Relaxed structures from a DFT study of these cases:
- an O vacancy with added H and Cl near the interface of nitrided SiO2 on the polar faces of 4H-SiC
- an O vacancy near the interface of nitrided SiO2 on the polar faces of 4H-SiC

They can include metastable forms and reference structures, such as a clean host or a free molecule. Learned potentials proposed many of the starting structures, and made any amorphous part.

A periodic cell (C83ClH4N13O61Si122, charge +2), relaxed in r2SCAN:
284
Lattice="11.0972 0 0 -0.4268 11.089 0 -0.4669 -0.38 26.8402" pbc="T T T"
C 7.989 0.707 0.544
C 2.03 2.061 0.711
C 6.34 6.514 0.743
C 3.285 7.28 0.671
C 0.22 7.941 0.664
C 10.134 2.94 0.791
N 5.01 1.381 0.923
C 1.221 5.056 0.861
N 8.383 8.79 0.885
N 5.411 9.573 0.864
N 2.456 10.257 0.941
N 10.548 10.974 0.896
N 7.098 3.611 0.969
N 4.196 4.284 0.972
N 9.253 5.826 1.004
Si 7.11 10.018 1.238
Si 1.581 0.333 1.348
Si 9.73 1.141 1.295
Si 6.686 1.905 1.34
Si 5.034 7.866 1.267
Si 2.001 8.568 1.321
Si 10.053 9.298 1.279
Si 3.759 2.588 1.35
Si 0.768 3.329 1.415
Si 8.781 4.135 1.417
Si 5.844 4.775 1.426
Si 2.948 5.508 1.419
Si 8.057 7.081 1.392
Si 4.146 10.767 1.351
Si -0.153 6.245 1.453
C 1.584 0.382 3.246
C 9.69 1.136 3.208
C 6.715 1.861 3.239
C 4.996 7.775 3.186
C 2.001 8.498 3.217
C 10.134 9.239 3.201
C 7.134 10.032 3.178
C 4.148 10.739 3.246
C 3.718 2.595 3.255
C 0.751 3.336 3.288
C 8.836 4.091 3.292
C 5.859 4.831 3.298
C 2.887 5.566 3.291
C -0.115 6.29 3.309
C 7.982 7.06 3.273
Si 8.84 10.495 3.835
Si 6.281 0.148 3.871
Si 3.291 0.876 3.886
Si 0.303 1.611 3.877
Si 8.41 2.359 3.881
Si 5.429 3.094 3.892
Si 2.457 3.831 3.906
Si 10.55 4.563 3.912
Si 7.56 5.331 3.911
Si 4.586 6.066 3.896
Si 1.595 6.789 3.898
Si 9.695 7.543 3.895
Si 6.704 8.306 3.85
Si 3.716 9.017 3.858
Si 0.725 9.749 3.865
C 8.842 10.483 5.746
C 6.282 0.143 5.777
C 3.296 0.878 5.785
C 0.306 1.611 5.773
C 8.418 2.354 5.778
C 5.438 3.097 5.785
C 2.454 3.837 5.793
C 10.555 4.573 5.795
C 7.563 5.328 5.796
C 4.587 6.068 5.787
C 1.594 6.796 5.79
C 9.693 7.542 5.785
C 6.699 8.288 5.763
C 3.717 9.01 5.767
C 0.734 9.74 5.766
Si 1.589 0.375 6.394
Si 9.697 1.112 6.388
Si 6.715 1.862 6.412
Si 3.736 2.603 6.408
Si 0.744 3.338 6.402
Si 8.842 4.085 6.4
Si 5.861 4.826 6.415
Si 2.885 5.565 6.408
Si -0.118 6.306 6.401
Si 7.985 7.052 6.408
Si 5.002 7.786 6.411
Si 2.016 8.515 6.416
Si 10.125 9.261 6.405
Si 7.136 10.002 6.399
Si 4.15 10.733 6.409
C 1.587 0.374 8.279
C 9.693 1.112 8.271
C 6.711 1.871 8.305
C 3.739 2.612 8.291
C 0.74 3.345 8.286
C 8.832 4.098 8.276
C 5.853 4.83 8.305
C 2.882 5.571 8.289
C -0.127 6.32 8.278
C 7.984 7.056 8.301
C 4.996 7.787 8.303
C 2.01 8.522 8.315
C 10.124 9.272 8.3
C 7.131 10.006 8.297
C 4.144 10.738 8.309
Si -0.112 -0.097 8.941
Si 7.994 0.637 8.94
Si 5.009 1.374 8.948
Si 2.043 2.086 8.893
Si 10.101 2.841 8.869
Si 7.138 3.598 8.938
Si 4.154 4.335 8.95
Si 1.173 5.103 8.89
Si 9.278 5.814 8.924
Si 6.279 6.552 8.942
Si 8.42 8.78 8.936
Si 5.427 9.5 8.946
Si 3.294 7.286 8.956
Si 0.299 8.03 8.952
Si 2.437 10.243 8.957
C 10.088 2.846 10.719
C -0.108 -0.078 10.85
C 7.992 0.648 10.841
C 5.003 1.382 10.846
C 2.053 2.079 10.754
C 7.142 3.609 10.833
C 1.167 5.122 10.75
C 9.279 5.822 10.816
C 6.277 6.557 10.835
C 8.418 8.797 10.825
C 5.414 9.496 10.843
C 4.15 4.343 10.856
C 3.279 7.284 10.859
C 0.281 8.035 10.857
C 2.424 10.245 10.863
Si 0.729 3.354 11.161
Si 8.868 4.094 11.433
Si 7.994 7.067 11.43
Si 1.589 0.413 11.523
Si 9.706 1.163 11.469
Si 6.709 1.892 11.476
Si 3.707 2.62 11.48
Si 5.864 4.838 11.492
Si 2.842 5.558 11.502
Si -0.122 6.298 11.497
Si 4.98 7.764 11.5
Si 1.981 8.514 11.499
Si 10.116 9.3 11.491
Si 7.117 10.014 11.461
Si 4.137 10.742 11.473
C 0.747 3.334 12.883
C 8.916 4.086 13.324
C 8.009 7.075 13.282
C 7.107 10.014 13.337
C 4.14 10.728 13.348
C 9.725 1.185 13.389
C 6.706 1.896 13.364
C 3.7 2.628 13.379
C 5.912 4.84 13.399
C 2.829 5.519 13.431
C -0.12 6.271 13.445
C 4.964 7.728 13.413
C 1.97 8.502 13.376
C 10.112 9.334 13.391
C 1.598 0.432 13.502
Si 0.367 1.86 13.934
Si 2.219 3.757 13.909
Si -0.365 4.408 13.914
Si 7.668 5.359 13.922
Si 3.682 9.002 13.945
Si 6.26 0.161 13.97
Si 3.339 0.905 14.029
Si 8.428 2.411 13.957
Si 5.427 3.14 14.027
Si 9.676 7.608 13.974
Si 6.697 8.26 13.951
Si 8.784 10.561 13.986
Si 4.552 5.968 14.077
Si 1.569 6.756 14.106
Si 0.715 9.762 14.095
C 0.754 3.333 15.207
H 6.709 8.219 15.424
O 7.934 5.522 15.527
O 3.642 0.994 15.642
O 3.485 8.956 15.564
O 8.509 10.655 15.602
N 6.242 0.3 15.701
O 4.546 5.652 15.704
N 9.497 7.808 15.679
N 5.395 3.084 15.773
N 0.735 9.45 15.834
N 1.635 6.819 15.873
Cl 8.635 2.612 15.989
Si 5.079 1.441 16.327
H 0.734 3.313 16.296
Si 2.135 8.461 16.328
Si 8.974 6.356 16.449
Si 7.163 10.739 16.572
O 10.349 5.474 16.687
Si -0.629 8.805 16.72
Si 5.022 4.479 16.761
H 6.917 9.388 17.065
Si 0.604 6.273 17.189
O 6.136 5.174 17.716
O 0.03 7.706 17.728
O 7.754 0.646 17.828
O 3.929 3.909 17.849
O 8.21 6.796 17.77
O 2.598 8.453 17.849
O 4.906 1.49 17.934
O 9.738 9.706 17.85
O 1.155 5.656 18.6
Si 6.881 6.332 18.564
O 0.312 0.63 18.842
Si 4.01 2.573 18.785
O 5.956 7.642 18.788
O 2.53 1.982 19.017
Si 10.019 10.473 19.252
Si 7.598 0.331 19.401
Si 2.467 8.842 19.405
O 2.11 10.418 19.442
Si 1.736 0.73 19.616
O 6.011 10.287 19.564
O 9.031 -0.226 19.861
O 7.461 5.748 19.942
Si 5.518 8.763 19.878
Si 0.686 6.355 20.034
O 10.15 6.193 20.128
O 1.411 7.821 20.099
O 3.923 8.699 20.071
O 7.43 1.742 20.163
O 4.664 2.805 20.233
O -0.36 9.783 20.569
Si 8.82 5.506 20.785
O 8.956 3.885 20.947
O 1.396 0.853 21.21
O 6.183 8.326 21.28
Si 7.938 2.696 21.386
O 1.214 5.623 21.385
Si 5.147 2.604 21.76
Si 0.208 10.641 21.849
O 6.566 3.365 21.953
O 5.439 1.055 22.167
O 8.574 6.186 22.224
O 7.569 10.38 22.183
O 8.663 1.792 22.522
Si 6.587 9.168 22.585
O 10.515 -0.031 22.803
O 3.993 3.109 22.76
O 1.272 9.878 22.809
Si 8.964 0.278 23.011
Si 1.313 5.765 22.985
O 5.297 9.8 23.318
O 2.366 6.909 23.435
Si 7.738 6.615 23.516
Si 5.271 0.237 23.552
O 1.84 4.365 23.565
O 7.342 8.168 23.565
O 6.408 5.698 23.669
O -0.08 6.125 23.721
O 3.71 0.226 23.888
Si 3.195 3.649 24.041
Si 2.037 10.344 24.164
O 8.607 -0.011 24.586
O 4.596 7.305 24.723
O 6.126 0.887 24.794
O 4.207 4.668 24.795
Si 5.305 5.846 24.823
O 8.65 6.497 24.83
Si 3 7.519 24.775
O 2.574 9.046 24.949
O 1.505 0.11 25.142
O 2.658 2.524 25.078
Si 10.148 6.035 25.076
O -0.051 2.138 25.202
O 8.274 2.368 25.346
Si 7.595 0.87 25.501
O 10.021 4.459 25.468
Si 1.429 1.64 25.667
Si 9.744 2.901 25.804
O 2.527 6.689 26.118
O -0.267 7.148 26.109
O 6.143 5.855 26.209
H 0.802 4.676 26.611

A periodic cell (C83ClH4N13O61Si122), relaxed in r2SCAN:
284
Lattice="11.0972 0 0 -0.4268 11.089 0 -0.4669 -0.38 26.8402" pbc="T T T"
C 7.985 0.708 0.555
C 2.032 2.059 0.714
C 3.29 7.288 0.691
C 0.213 7.947 0.677
C 10.137 2.938 0.799
C 6.344 6.515 0.75
N 5.007 1.379 0.923
C 1.222 5.058 0.865
N 8.376 8.788 0.881
N 5.407 9.568 0.863
N 2.451 10.251 0.939
N 10.545 10.972 0.895
N 7.098 3.608 0.968
N 4.196 4.285 0.97
N 9.254 5.823 0.999
Si 9.732 1.136 1.31
Si 5.03 7.854 1.275
Si 1.996 8.551 1.326
Si 10.048 9.289 1.287
Si 7.105 10.01 1.252
Si 1.579 0.325 1.359
Si 6.681 1.905 1.355
Si 3.76 2.589 1.361
Si 0.77 3.332 1.426
Si 8.781 4.135 1.425
Si 5.845 4.777 1.432
Si 2.949 5.516 1.425
Si 8.052 7.076 1.396
Si 4.14 10.759 1.359
Si -0.155 6.25 1.46
C 1.578 0.38 3.247
C 9.684 1.135 3.212
C 6.709 1.859 3.243
C 4.994 7.775 3.192
C 1.992 8.499 3.223
C 10.126 9.24 3.203
C 7.129 10.031 3.181
C 4.142 10.735 3.246
C 3.713 2.593 3.257
C 0.747 3.335 3.291
C 8.832 4.089 3.293
C 5.856 4.83 3.298
C 2.884 5.565 3.292
C -0.119 6.289 3.311
C 7.981 7.058 3.271
Si 8.838 10.488 3.841
Si 6.276 0.142 3.874
Si 3.287 0.871 3.888
Si 0.3 1.606 3.882
Si 8.407 2.355 3.885
Si 5.426 3.092 3.896
Si 2.454 3.831 3.91
Si 10.548 4.563 3.917
Si 7.557 5.33 3.914
Si 4.584 6.065 3.9
Si 1.592 6.789 3.901
Si 9.69 7.54 3.898
Si 6.699 8.3 3.853
Si 3.71 9.008 3.857
Si 0.721 9.74 3.867
C 8.833 10.483 5.748
C 6.273 0.141 5.776
C 3.287 0.876 5.782
C 0.297 1.61 5.774
C 8.409 2.353 5.778
C 5.429 3.096 5.784
C 2.445 3.837 5.792
C 10.547 4.572 5.795
C 7.555 5.328 5.795
C 4.578 6.067 5.787
C 1.586 6.794 5.79
C 9.687 7.541 5.785
C 6.692 8.286 5.762
C 3.708 9.007 5.766
C 0.724 9.74 5.766
Si 1.577 0.374 6.393
Si 9.686 1.113 6.388
Si 6.704 1.862 6.41
Si 3.724 2.603 6.405
Si 0.733 3.339 6.402
Si 8.831 4.087 6.397
Si 5.849 4.827 6.412
Si 2.873 5.566 6.406
Si -0.129 6.309 6.4
Si 7.976 7.054 6.407
Si 4.991 7.788 6.408
Si 2.004 8.517 6.412
Si 10.114 9.262 6.403
Si 7.125 10.002 6.398
Si 4.138 10.733 6.405
C 1.577 0.371 8.275
C 9.684 1.109 8.269
C 6.701 1.867 8.301
C 3.727 2.608 8.285
C 0.731 3.342 8.283
C 8.823 4.093 8.269
C 5.843 4.826 8.3
C 2.872 5.567 8.285
C -0.135 6.316 8.276
C 7.977 7.052 8.3
C 4.986 7.784 8.3
C 1.998 8.518 8.31
C 10.114 9.268 8.299
C 7.122 10.001 8.294
C 4.133 10.733 8.303
Si -0.124 -0.098 8.933
Si 7.981 0.635 8.931
Si 4.992 1.373 8.933
Si 2.028 2.085 8.883
Si 10.088 2.842 8.861
Si 7.125 3.599 8.926
Si 4.139 4.333 8.939
Si 1.158 5.101 8.884
Si 9.266 5.81 8.914
Si 6.267 6.552 8.93
Si 3.278 7.285 8.941
Si 0.285 8.03 8.944
Si 8.407 8.78 8.931
Si 5.415 9.502 8.937
Si 2.422 10.242 8.946
C 2.036 2.077 10.745
C 10.078 2.842 10.711
C 1.156 5.114 10.747
C -0.121 -0.086 10.845
C 7.979 0.641 10.834
C 4.985 1.375 10.83
C 7.131 3.606 10.822
C 4.139 4.338 10.849
C 9.272 5.807 10.806
C 6.268 6.552 10.823
C 3.263 7.277 10.844
C 8.407 8.789 10.826
C 5.405 9.493 10.839
C 0.268 8.029 10.857
C 2.412 10.237 10.858
Si 0.723 3.342 11.15
Si 9.697 1.158 11.446
Si 6.692 1.884 11.44
Si 8.86 4.078 11.422
Si 7.994 7.047 11.406
Si 1.58 0.404 11.501
Si 3.696 2.61 11.457
Si 5.858 4.832 11.47
Si 2.835 5.549 11.483
Si -0.13 6.287 11.483
Si 4.967 7.755 11.466
Si 1.974 8.504 11.481
Si 10.106 9.292 11.483
Si 7.111 10.005 11.454
Si 4.127 10.735 11.454
C 0.721 3.337 12.876
C 6.67 1.895 13.313
C 8.895 4.073 13.326
C 8.009 7.051 13.256
C 4.122 10.723 13.343
C 9.71 1.19 13.357
C 3.677 2.624 13.368
C 5.897 4.842 13.387
C 2.813 5.512 13.426
C -0.139 6.268 13.447
C 4.938 7.722 13.37
C 1.956 8.495 13.368
C 10.094 9.33 13.403
C 7.097 10.008 13.357
C 1.58 0.426 13.494
Si 6.241 0.176 13.928
Si 0.347 1.85 13.906
Si 8.387 2.39 13.945
Si 2.199 3.747 13.889
Si -0.39 4.398 13.892
Si 7.661 5.342 13.911
Si 6.683 8.219 13.886
Si 3.675 8.99 13.918
Si 3.321 0.901 14.004
Si 5.41 3.14 13.986
Si 4.54 5.969 14.049
Si 9.658 7.595 13.969
Si 8.784 10.585 13.965
Si 1.558 6.743 14.085
Si 0.709 9.752 14.073
C 0.717 3.314 15.198
H 6.684 8.001 15.317
H 8.376 2.433 15.427
O 7.946 5.464 15.531
O 3.492 8.934 15.546
O 3.617 1.001 15.629
O 8.542 10.845 15.594
N 6.243 0.418 15.66
N 5.377 3.114 15.749
O 4.545 5.686 15.697
N 9.473 7.791 15.694
N 0.741 9.426 15.82
N 1.628 6.801 15.87
Si 5.04 1.489 16.295
H 0.706 3.292 16.287
Si 2.142 8.442 16.303
Si 7.62 -0.095 16.509
Si 8.957 6.326 16.46
Si 4.994 4.496 16.734
O 10.34 5.456 16.708
Si -0.613 8.782 16.708
Si 0.601 6.258 17.18
Cl 6.818 9.152 17.194
O 6.105 5.137 17.731
O 0.02 7.684 17.734
O 7.734 0.811 17.835
O 3.897 3.919 17.83
O 8.191 6.7 17.811
O 2.598 8.447 17.835
O 9.82 9.739 17.832
O 4.885 1.51 17.912
O 1.161 5.652 18.601
Si 6.871 6.237 18.626
Si 4.007 2.593 18.775
O 0.284 0.692 18.89
O 2.531 2.003 19.044
O 5.911 7.483 19.013
Si 10.026 10.492 19.244
Si 7.58 0.351 19.396
Si 2.452 8.855 19.381
O 2.067 10.427 19.403
Si 1.729 0.751 19.628
O 6.001 10.308 19.658
O 9.005 -0.259 19.799
Si 5.504 8.758 19.95
O 7.489 5.589 19.956
Si 0.692 6.357 20.028
O 10.158 6.169 20.143
O 1.4 7.834 20.088
O 3.9 8.745 20.072
O 7.458 1.743 20.205
O 4.688 2.813 20.219
O -0.374 9.814 20.583
Si 8.847 5.469 20.82
O 9.015 3.859 21.055
O 1.421 0.856 21.23
Si 7.951 2.689 21.436
O 1.231 5.64 21.384
O 6.122 8.348 21.378
Si 5.151 2.612 21.755
Si 0.214 10.653 21.866
O 6.571 3.371 21.967
O 5.449 1.067 22.18
O 8.56 6.226 22.211
O 7.622 10.347 22.2
O 8.647 1.774 22.575
O 3.982 3.114 22.739
Si 6.603 9.184 22.654
O 10.532 -0.009 22.832
O 1.278 9.879 22.814
Si 1.308 5.776 22.989
Si 8.974 0.265 23.053
O 2.35 6.924 23.442
O 5.347 9.85 23.406
Si 7.735 6.609 23.528
Si 5.281 0.278 23.585
O 1.839 4.37 23.554
O 7.354 8.166 23.618
O 6.404 5.696 23.659
O -0.093 6.118 23.712
O 3.712 0.242 23.878
Si 3.19 3.65 24.033
Si 2.05 10.348 24.169
O 8.585 -0.026 24.614
O 4.598 7.302 24.683
O 6.123 0.953 24.816
O 4.21 4.662 24.776
Si 5.303 5.847 24.822
O 8.646 6.45 24.829
Si 3.003 7.517 24.787
O 2.605 9.056 24.94
O 1.514 0.111 25.14
O 2.651 2.522 25.062
Si 10.155 6.027 25.09
O -0.05 2.122 25.204
O 8.288 2.367 25.35
Si 7.592 0.883 25.534
O 10.045 4.445 25.462
Si 1.432 1.638 25.68
Si 9.756 2.896 25.821
O 2.536 6.693 26.114
O -0.275 7.141 26.105
O 6.134 5.855 26.202
H 0.805 4.679 26.616

A periodic cell (C83ClH4N13O61Si122), relaxed in r2SCAN:
284
Lattice="11.0972 0 0 -0.4268 11.089 0 -0.4669 -0.38 26.8402" pbc="T T T"
C 7.991 0.705 0.552
C 2.034 2.061 0.718
C 3.293 7.289 0.695
C 0.216 7.949 0.683
C 10.137 2.939 0.801
C 6.346 6.517 0.756
N 5.012 1.381 0.927
C 1.224 5.059 0.868
N 8.381 8.789 0.888
N 5.412 9.569 0.868
N 2.456 10.253 0.944
N 10.55 10.973 0.9
N 7.102 3.61 0.973
N 4.2 4.287 0.975
N 9.258 5.825 1.006
Si 9.736 1.137 1.313
Si 5.034 7.856 1.281
Si 2.001 8.553 1.331
Si 10.053 9.291 1.294
Si 7.11 10.011 1.257
Si 1.583 0.327 1.364
Si 6.687 1.906 1.355
Si 3.764 2.591 1.365
Si 0.771 3.334 1.429
Si 8.784 4.138 1.432
Si 5.849 4.779 1.438
Si 2.952 5.517 1.429
Si 8.056 7.078 1.403
Si 4.146 10.761 1.364
Si -0.151 6.252 1.466
C 9.69 1.137 3.216
C 6.716 1.861 3.246
C 5 7.777 3.199
C 1.999 8.501 3.229
C 10.132 9.243 3.209
C 7.135 10.033 3.187
C 1.584 0.382 3.253
C 3.719 2.596 3.261
C 0.752 3.338 3.295
C 8.838 4.092 3.299
C 5.862 4.832 3.304
C 2.889 5.568 3.296
C -0.113 6.292 3.317
C 7.986 7.061 3.278
C 4.148 10.738 3.251
Si 8.844 10.491 3.846
Si 6.283 0.145 3.88
Si 3.293 0.874 3.894
Si 0.306 1.609 3.887
Si 8.413 2.357 3.891
Si 5.432 3.094 3.901
Si 2.46 3.833 3.915
Si 10.554 4.566 3.923
Si 7.563 5.333 3.922
Si 4.59 6.068 3.906
Si 1.598 6.791 3.907
Si 9.696 7.543 3.905
Si 6.706 8.302 3.859
Si 3.716 9.011 3.864
Si 0.728 9.743 3.874
C 6.281 0.145 5.782
C 3.296 0.88 5.789
C 0.305 1.614 5.779
C 8.418 2.357 5.785
C 5.438 3.1 5.79
C 2.454 3.84 5.799
C 10.555 4.576 5.802
C 7.564 5.331 5.802
C 4.587 6.07 5.793
C 1.595 6.798 5.796
C 9.695 7.545 5.791
C 6.701 8.29 5.769
C 3.717 9.011 5.773
C 0.733 9.743 5.772
C 8.842 10.487 5.754
Si 1.586 0.378 6.399
Si 9.695 1.117 6.394
Si 6.713 1.866 6.416
Si 3.734 2.607 6.413
Si 0.742 3.342 6.409
Si 8.839 4.091 6.407
Si 5.858 4.831 6.42
Si 2.882 5.57 6.414
Si -0.121 6.312 6.407
Si 7.984 7.058 6.414
Si 5 7.792 6.415
Si 2.014 8.521 6.419
Si 10.124 9.266 6.409
Si 7.134 10.007 6.404
Si 4.147 10.737 6.412
C 1.588 0.376 8.281
C 9.694 1.114 8.275
C 6.713 1.872 8.308
C 3.74 2.612 8.293
C 0.742 3.346 8.291
C 8.834 4.098 8.28
C 5.854 4.83 8.309
C 2.883 5.572 8.293
C -0.125 6.321 8.283
C 7.986 7.057 8.306
C 4.997 7.788 8.307
C 2.011 8.523 8.318
C 10.125 9.273 8.305
C 7.132 10.007 8.301
C 4.145 10.739 8.312
Si -0.113 -0.092 8.939
Si 7.992 0.641 8.938
Si 5.006 1.378 8.945
Si 2.041 2.089 8.89
Si 10.1 2.846 8.87
Si 7.136 3.602 8.937
Si 4.15 4.338 8.948
Si 1.169 5.106 8.89
Si 9.275 5.819 8.923
Si 6.277 6.557 8.94
Si 0.297 8.034 8.949
Si 8.418 8.785 8.935
Si 5.425 9.505 8.944
Si 3.292 7.29 8.953
Si 2.434 10.247 8.953
C 10.092 2.847 10.722
C 7.995 0.648 10.842
C 5.005 1.381 10.847
C 2.052 2.081 10.752
C 7.143 3.608 10.835
C 1.169 5.12 10.752
C 9.28 5.821 10.818
C 6.279 6.556 10.836
C 8.42 8.796 10.827
C 5.416 9.496 10.844
C -0.107 -0.078 10.851
C 4.151 4.342 10.857
C 3.28 7.284 10.86
C 0.284 8.035 10.859
C 2.426 10.244 10.864
Si 0.739 3.347 11.157
Si 8.874 4.089 11.424
Si 7.999 7.063 11.422
Si 1.595 0.41 11.509
Si 9.711 1.159 11.459
Si 6.713 1.887 11.464
Si 3.712 2.615 11.469
Si 5.869 4.834 11.481
Si 2.848 5.556 11.491
Si -0.116 6.294 11.486
Si 4.986 7.762 11.489
Si 1.988 8.511 11.49
Si 10.121 9.297 11.482
Si 7.122 10.01 11.451
Si 4.142 10.738 11.463
C 0.743 3.341 12.881
C 8.913 4.089 13.323
C 8.009 7.075 13.28
C 7.109 10.015 13.334
C 4.139 10.727 13.346
C 9.726 1.186 13.387
C 6.705 1.895 13.361
C 3.698 2.627 13.377
C 5.909 4.84 13.397
C 2.828 5.521 13.43
C -0.122 6.275 13.444
C 4.964 7.73 13.41
C 1.97 8.504 13.377
C 10.112 9.334 13.39
C 1.597 0.434 13.501
Si 0.372 1.86 13.922
Si 8.43 2.41 13.94
Si 2.223 3.755 13.896
Si -0.364 4.407 13.897
Si 7.667 5.357 13.911
Si 6.699 8.26 13.938
Si 3.686 9 13.934
Si 6.262 0.159 13.953
Si 3.341 0.903 14.014
Si 5.427 3.137 14.008
Si 9.679 7.604 13.96
Si 8.788 10.56 13.973
Si 4.554 5.968 14.061
Si 1.572 6.753 14.088
Si 0.718 9.763 14.079
C 0.757 3.333 15.201
H 6.713 8.221 15.413
O 7.929 5.523 15.525
O 3.641 0.989 15.637
O 3.49 8.952 15.561
O 8.515 10.648 15.599
N 6.242 0.298 15.693
O 4.549 5.655 15.7
N 9.502 7.804 15.675
N 5.392 3.081 15.765
N 0.737 9.452 15.831
N 1.632 6.817 15.871
Cl 8.629 2.61 15.984
Si 5.078 1.438 16.308
H 0.738 3.314 16.29
Si 2.135 8.459 16.31
Si 8.973 6.356 16.436
Si 7.164 10.74 16.552
Si 5.02 4.476 16.741
O 10.342 5.474 16.703
Si -0.624 8.802 16.708
H 6.92 9.394 17.065
Si 0.602 6.275 17.179
O 6.129 5.168 17.714
O 0.029 7.707 17.73
O 7.756 0.641 17.821
O 3.931 3.909 17.845
O 8.206 6.796 17.763
O 2.595 8.455 17.84
O 9.746 9.702 17.85
O 4.906 1.485 17.923
Si 6.879 6.327 18.549
O 1.151 5.659 18.6
O 0.306 0.635 18.845
Si 4.013 2.568 18.769
O 5.953 7.637 18.789
O 2.529 1.982 19.009
Si 10.018 10.471 19.246
Si 7.598 0.327 19.387
Si 2.463 8.842 19.39
O 2.105 10.419 19.437
Si 1.735 0.732 19.609
O 6.009 10.286 19.564
O 9.029 -0.231 19.857
O 7.457 5.742 19.931
Si 5.514 8.761 19.873
Si 0.68 6.36 20.028
O 10.143 6.194 20.128
O 1.408 7.826 20.097
O 3.918 8.702 20.062
O 7.429 1.737 20.154
O 4.658 2.791 20.226
O -0.361 9.79 20.571
Si 8.813 5.503 20.779
O 8.951 3.88 20.94
O 1.398 0.86 21.205
O 6.174 8.328 21.278
Si 7.93 2.692 21.377
O 1.203 5.635 21.387
Si 5.139 2.601 21.754
Si 0.208 10.651 21.849
O 6.558 3.367 21.938
O 5.445 1.057 22.17
O 8.56 6.179 22.217
O 7.579 10.367 22.181
O 8.648 1.788 22.517
Si 6.588 9.163 22.585
O 10.513 -0.014 22.798
O 3.984 3.106 22.752
O 1.271 9.889 22.808
Si 8.958 0.278 23.016
Si 1.299 5.771 22.991
O 5.304 9.805 23.317
O 2.346 6.915 23.441
O 1.836 4.364 23.55
Si 7.731 6.6 23.518
Si 5.277 0.241 23.559
O 7.339 8.156 23.558
O 6.4 5.687 23.667
O -0.096 6.116 23.723
O 3.713 0.231 23.88
Si 3.187 3.649 24.038
Si 2.041 10.348 24.167
O 8.6 -0.017 24.585
O 4.593 7.303 24.684
O 6.132 0.888 24.796
O 4.203 4.665 24.782
Si 5.298 5.848 24.828
O 8.642 6.481 24.825
Si 2.997 7.514 24.786
O 2.587 9.051 24.936
O 1.508 0.115 25.137
O 2.65 2.523 25.068
Si 10.144 6.033 25.095
O -0.051 2.134 25.208
O 8.282 2.358 25.347
Si 7.599 0.864 25.521
O 10.018 4.451 25.465
Si 1.428 1.64 25.683
Si 9.746 2.897 25.822
O 2.535 6.693 26.119
O -0.278 7.14 26.113
O 6.132 5.858 26.207
H 0.804 4.683 26.618
